{"compound": "SrLa2S2F4", "space_group": "I4/mmm, #139", "system": "Bi-on-S substitution (Bi_S), site fraction 1/8", "method": "PBEsol", "ΔE_sub [eV]": 4.85}
{"compound": "D019 Ti3Al", "system": "Pb-on-Ti substitution (Pb_Ti), site fraction 1/18", "method": "SG4", "ΔE_sub [eV]": 0.81}
{"compound": "zinc-blende MgTe", "system": "P-on-Te substitution (P_Te), site fraction 1/16", "method": "LDA", "remark": "doubtful: it includes the strain energy of another functional's geometry", "ΔE_sub [eV]": 2.15}
{"compound": "Hf2Ti3C4", "space_group": "C2/m, #12", "system": "O-on-C substitution (O_C) (next to 1 Hf and 5 Ti), site fraction 1/12", "method": "r2SCAN+D3(BJ)", "remark": "doubtful: it includes the strain energy of another functional's geometry", "ΔE_sub [eV]": -3.91}
{"compound": "NbCo2Al3", "space_group": "P4/mmm", "system": "Cd substituting for Al (8-fold site), 1 in 12", "method": "r²SCAN", "ΔE_sub [eV]": 2.57}
{"compound": "Zr5Sn3Si", "space_group": "P63/mcm, #193", "system": "Al-on-Si substitution (Al_Si), site fraction 1/4", "method": "LDA", "remark": "doubtful: it includes the strain energy of another functional's geometry", "ΔE_sub [eV]": 1.10}
{"compound": "Hf2Ru6C", "space_group": "Fm-3m, #225", "system": "N-on-C substitution (N_C), site fraction 1/4", "method": "PBEsol", "ΔE_sub [eV]": -0.32}
{"compound": "CoSn2", "space_group": "I4/mcm, #140", "system": "Rh-on-Co substitution (Rh_Co), site fraction 1/8", "method": "LDA", "remark": "doubtful: it includes the strain energy of another functional's geometry", "ΔE_sub [eV]": -0.81}
{"compound": "Hf3ZrO", "space_group": "R-3m, #166", "system": "Ti-on-Zr substitution (Ti_Zr), site fraction 1/7", "method": "r2SCAN+SOC", "remark": "doubtful: it includes the strain energy of another functional's geometry", "ΔE_sub [eV]": 0.13}
{"compound": "SrPSe3", "space_group": "P21/c, #14", "system": "Te-on-Se substitution (Te_Se) (site 2 of 3), site fraction 1/24", "method": "r²SCAN", "ΔE_sub [eV]": 0.65}
{"compound": "RhAl3", "space_group": "P42/mnm, #136", "system": "Ge-on-Al substitution (Ge_Al) (2-fold site), site fraction 1/24", "method": "PBEsol", "remark": "doubtful", "ΔE_sub [eV]": 0.76}
{"compound": "Ca5Pt2", "space_group": "P-1", "system": "Y substituting for Ca (10-fold site), 1 in 20", "method": "PBEsol", "ΔE_sub [eV]": -0.01}
{"compound": "Al5N4As", "space_group": "Cm, #8", "system": "In-on-Al substitution (In_Al) (next to 4 N), site fraction 1/15", "method": "PET-MAD-S 1.6 (machine-learned potential)", "ΔE_sub [eV]": 2.82}
{"compound": "MgLaSn2", "space_group": "I-42m, #121", "system": "Zn-on-Mg substitution (Zn_Mg), site fraction 1/8", "method": "HSE06", "ΔE_sub [eV]": 0.55}
{"compound": "Co5Ni2Ge4", "space_group": "P3m1, #156", "system": "Pt-on-Co substitution (Pt_Co) (next to 7 Co, 6 Ge and 1 Ni), site fraction 1/15", "method": "MACE-MPA-0 (machine-learned potential)", "ΔE_sub [eV]": -0.19}
{"compound": "6R-TaS2", "system": "Hf-on-Ta substitution (Hf_Ta) (site 1 of 2), site fraction 1/8", "method": "rVV10", "ΔE_sub [eV]": -1.31}
{"compound": "face-centered tetragonal In", "system": "substitutional Hg (Hg_In), site fraction 1/32", "method": "r2SCAN+SOC", "remark": "doubtful: it includes the strain energy of another functional's geometry", "ΔE_sub [eV]": 0.00}
{"compound": "Sc4Pd2AuIn", "space_group": "R-3m, #166", "system": "Co-on-Pd substitution (Co_Pd), site fraction 1/8", "method": "MACE-MPA-0 (machine-learned potential)", "ΔE_sub [eV]": 1.33}
{"compound": "9R-BaRuO3", "space_group": "R-3m, #166", "system": "F-on-O substitution (F_O) (site 2 of 2), site fraction 1/18", "method": "r²SCAN", "ΔE_sub [eV]": -1.04}
{"compound": "Fe2PtNi", "space_group": "I4/mmm, #139", "system": "Zn-on-Fe substitution (Zn_Fe), site fraction 1/16", "method": "PBEsol", "ΔE_sub [eV]": -0.24}
{"compound": "Sn4Si4CGe7", "space_group": "P1", "system": "Ga substituting for Si (site 4 of 4), 1 in 8", "method": "BEEF-vdW", "remark": "doubtful: it includes the strain energy of another functional's geometry", "ΔE_sub [eV]": -0.13}
{"compound": "Mn5Si3", "space_group": "P63/mcm", "system": "Ga substituting for Si, 1 in 12", "method": "PBEsol", "remark": "doubtful: the cells may be in different spin or electronic states, so their differences needn't come from the stated change", "ΔE_sub [eV]": 1.22}
{"compound": "AgCuHgSiSe4", "space_group": "I-4", "system": "Ga substituting for Hg, 1 in 4", "method": "HSE06", "remark": "doubtful: it includes the strain energy of another functional's geometry", "ΔE_sub [eV]": 0.25}
{"compound": "TiAg2Cu3Al4", "space_group": "Cm, #8", "system": "Li-on-Ag substitution (Li_Ag) (13-fold site), site fraction 1/6", "method": "r²SCAN", "ΔE_sub [eV]": -0.36}
{"compound": "Sn5S4Se6", "space_group": "P3m1, #156", "system": "In-on-Sn substitution (In_Sn) (site 4 of 5), site fraction 1/15", "method": "rVV10", "ΔE_sub [eV]": 0.36}
{"compound": "RuCo2CuAl4", "space_group": "C2/m", "system": "Ni substituting for Co, 1 in 8", "method": "PET-OMat-S (machine-learned potential)", "ΔE_sub [eV]": -0.05}
{"compound": "In5AlN5As", "space_group": "P3m1, #156", "system": "Si-on-Al substitution (Si_Al), site fraction 1/4", "method": "r2SCAN+rVV10", "remark": "doubtful", "ΔE_sub [eV]": 1.20}
{"compound": "Li3Tl", "space_group": "Fm-3m, #225", "system": "Cd-on-Tl substitution (Cd_Tl), site fraction 1/8", "method": "PBEsol", "ΔE_sub [eV]": 0.31}
{"compound": "Ni3B", "space_group": "Cmcm, #63", "system": "Co-on-Ni substitution (Co_Ni) (14-fold site), site fraction 1/18", "method": "r²SCAN", "ΔE_sub [eV]": 0.26}
{"compound": "pyrite-type GeN2", "space_group": "Pa-3, #205", "system": "S-on-N substitution (S_N), site fraction 1/16", "method": "mBEEF", "remark": "doubtful: it includes the strain energy of another functional's geometry", "ΔE_sub [eV]": 3.94}
{"compound": "PdNiGe", "space_group": "P4/nmm, #129", "system": "Ag-on-Ge substitution (Ag_Ge), site fraction 1/8", "method": "SCAN", "remark": "doubtful: it includes the strain energy of another functional's geometry", "ΔE_sub [eV]": 2.32}
{"compound": "scheelite LuVO4", "system": "Ca-on-Lu substitution (Ca_Lu), site fraction 1/4", "method": "PBEsol", "ΔE_sub [eV]": 3.58}